Task: estimate the PBEsol result for trigonal YGaN₂ (space group P3m1, trigonal).
Answer: m_e* 0.34 mₑ